regular Ga–O bond near the interface between amorphous InGa3Zn2O8 and amorphous HfO2 on top of it, 2.2 Å into the amorphous InGa3Zn2O8 from interface 1, total charge 0, reaction: Ga-O + HF → Ga-F + H-O by RPBE (remark: one path at one site in one model; the bonds that change differ from those named; an end point may not be fully relaxed; the path dips below its end; the products have a lower arrangement; not checked against measurements) => ΔEFS vs. neutral site + HF(g) 1.00 eV
a free-standing (011) film of 8 cation layers cut from monoclinic (P21/c) ZrO2, with 3 NH3 taken up on each face per 38 Å² cell by LDA on r2SCAN+rVV10 geometries (remark: not checked against measurements; sensitive to the arrangement of H) => absolute difference in E_vac between the top and bottom surfaces 0.00 eV
quartz (silica) [P3_221], phosphorus at an interstitial site by r2SCAN with HSE06 band edges (remark: a lower state may be missing; the host's gap may be too narrow) => transition level ε(1+/0) measured from the VBM 3.32 eV, donor ionization energy (1+/0) 4.47 eV, acceptor ionization energy (0/1-) 5.28 eV, transition level ε(0/1-) measured down from the CBM 2.52 eV
amorphous InGaZnO4 (cooled at 270 K/ps), Ga atom (bonded to 5 O; 3.73 Å from the defect) at an O vacancy holding one H (charge +1; as H on metal; the missing O was bonded to 1 In and 3 Zn; nearest metals Zn at 1.9 Å, Zn at 1.9 Å, Zn at 2.3 Å, In at 2.4 Å and Ga at 3.6 Å) by HSE06 on r2SCAN geometries (remark: such values missed their lab check; a learned potential made the glass; the sign means little, as η is near 1) => ⁷¹Ga quadrupole coupling constant (C_Q) -18.2 MHz
Ru(0001)-p(2×2)-O (θ = 1/4, hcp sites), Ti atom (bonded to 4 Cl, and to O and Ru of the surface) of intact adsorbed TiCl4, coverage 0.99 per nm² by PBEsol ΔSCF on r2SCAN+rVV10 geometries (remark: its lab check passed, but had no case like this; partly dissociated, with a bond stretched by over 18%; its calibration, in a metal, may not carry over; at best metastable, as a reacted form is lower; a bond of the surface opens; less sure for a transition metal in a compound) => Fermi-referenced Ti 2p3/2 XPS binding energy calibrated to a single measured peak 455.28 eV
diamond (carbon), nickel at an interstitial site, in the lowest form on its migration path by r2SCAN meta-GGA (remark: this method missed its lab check) => lowest eigenvalue of the elastic dipole tensor in charge state 0 (positive for lattice expansion) 26.0 eV, middle principal value of the elastic dipole tensor Pij at q = 0 (positive = expands the crystal) 53.6 eV, highest principal component of the elastic dipole tensor, P_max (charge state 0, positive for expansion of the host) 53.6 eV
Rh(cyclo[CCH2CH2CHCHCH2CH2CH]) adsorbed on Rh(211) by rev-vdW-DF2 => shortest bond between an Rh atom of the adsorbate and an Rh atom of the surface 2.62 Å, nearest surface Rh distance from adsorbate C 2.01 Å, maximum Rh-C bond length within the adsorbate 2.18 Å, length of the longest C-C bond within the adsorbed species 1.55 Å
the reaction SiH2OCH(CH3)2* → SiHOCH(CH3)2* + H* on Si-terminated C54-TiSi2(111) by rev-vdW-DF2 (remark: this method missed its lab check) => activation energy (Ea) relative to the adsorbed reactant state 0.42 eV
Cl-terminated m-HfO2(-111) (9.2 Cl nm⁻²), reaction Hf(en)* + 4 Cl* → Hf vacancy + HfCl4(en)(g) (en = ethylenediamine) at a top Hf atom (originally bonded to 4 O and 3 Cl), 1.31 nm² cell by ωB97M-V//r2SCAN+rVV10 (remark: not checked against measurements; includes the strain of a crowded layer; may include a rearrangement of the surface) => E_des of the etch product 1.94 eV
reaction step from MoOF4* and SiH3* to MoOF3* and SiH3F* on the Mo(110) facet by RPBE//rev-vdW-DF2 (remark: this method puts whole depositions too far uphill) => ΔrE for separately adsorbed species -1.10 eV
silicon [Fd-3m], ordered alloy with B substituting for 1 of 8 Si atoms, neutral Si7B cell of symmetry P-43m, in tension along [111], other stresses relaxed by HSE06 on r2SCAN geometries (remark: on a coarse k-mesh that may miss the band edges) => bandgap between the highest occupied and lowest unoccupied states at the maximum of the r2SCAN stress–strain curve (zero if the guest species contributes free carriers) 0.00 eV
a vacancy of O at the 180° domain wall on (110) in polar orthorhombic (Pca21) Hf0.5Zr0.5O2, with the tetragonal pattern reversed and the polar layers in register, cations ordered in planes that alternate along c, charge 0, defect at (0.25, 0.25, 0.25) of the non-polar parent's cell, 4-fold O site, one defect per 74 Å² of wall, wall moving with oxygen crossing the cation plane by r2SCAN+rVV10 (remark: not checked against measurements; depends on the cell's width) => Eb (wall step through the defect, easier direction) 0.207 eV, Ea for the wall step through the defect, harder direction 0.270 eV, overall activation energy for the domain wall to cross the defect, easier direction 0.284 eV, largest overall uphill energy for the domain wall to get past the defect, harder of the two directions 0.314 eV, energy barrier for moving the defect-free domain wall over the same wall area 0.245 eV
second intermediate in the aqueous cleavage of the B-O bond of B(OH)2-OSi(OH)3 (a cluster model of borosilicate glass) by HF2⁻ with NH4⁺, 3 further explicit waters, etchant at 1 mol/L, its parts already together, associative path; at this point: adduct by B3LYP-D4/C-PCM => distance between the central B and the leaving O 1.621 Å, d(B–F) of the new bond 1.414 Å, angle between the newly formed bond and the leaving-group bond 103 deg
hafnium-doped wurtzite Al0.67Sc0.33N (12.5% of the cation sites) with 4.17% compensating cation vacancies, stress-free, one quasi-random Al24Sc16Hf6N48 cell, single domain by r2SCAN meta-GGA (remark: not checked against measurements; functionals disagree widely) => piezoelectric tensor element e33 3.29 C m⁻²
gas-phase dissociative ionization e⁻ + GeMe3(CH2tBu) → GeMe3⁺ + CH2tBu + 2 e⁻ by B2GP-PLYP-D3(BJ)//ωB97X-D3(BJ) (remark: not checked against measurements) => reaction threshold energy from thermochemistry at 0 K 9.55 eV
zinc-blende aluminum phosphide [F-43m], copper at an interstitial site, charge +1, no free-carrier scattering, 1e20 defects/cm³, 300 K, relaxation-time approximation by r2SCAN + T-matrix and Boltzmann transport (remark: this method missed its lab check on dopants that give free carriers; the defect's scattering is probably a little low) => frequency below which phonons contribute 50% of κL 3.5 THz, phonon mean-free-path threshold below which 50% of heat conduction occurs 85 nm
substrate-free film with 6 layers of cations cut parallel to (001) from a theta-phase Al2O3 crystal (C2/m), indexed on a 11.8 × 2.9 × 5.6 Å cell, 2×1 cell, with 2 H2O taken up on each face per 34 Å² cell by one-shot HSE06 on r2SCAN+rVV10 orbitals and geometries (remark: the same calculation in r2SCAN+rVV10 missed its lab check) => surface energy σ (mean of both faces, relative to the crystal and free H2O at 0 K) -0.19 J/m², adsorption energy per H2O relative to the bare film (negative if favorable) -2.713 eV
cyclo[CH(SiCl)CHCHCHCH]* → C5H5* + SiCl* on the Si-terminated PtSi(011) surface (b < a < c) by harmonic transition-state theory on RPBE//rev-vdW-DF2 => log₁₀ of the forward rate constant kf (s⁻¹) at 200 °C 7.2, log₁₀ of the forward rate constant kf (s⁻¹) at 300 °C 8.4, log₁₀ of the forward rate constant kf (s⁻¹) at 400 °C 9.3, log10 of the backward rate constant in site⁻¹ s⁻¹ at 300 °C and unit coverages 10.0
wurtzite aluminum nitride [P6_3mc], germanium atom occupying a nitrogen lattice site, net spin 1 μB at charge +4 and 2 μB at charge +3 by HISS (remark: one charge is never the lowest (negative U); an unsure charge correction) => generalised configuration coordinate offset ΔQ between the +4 and +3 charge states 5.47 amu^½ Å, maximum displacement of any atom between the q = +4 and q = +3 geometries 0.57 Å
RuH2(CO)3⁻ formation through loss of neutral CO in DEA to gaseous RuH2(CO)4 by ωB97M-V//ωB97X-D3(BJ) (remark: not checked against measurements) => reaction threshold energy from thermochemistry at 0 K -0.03 eV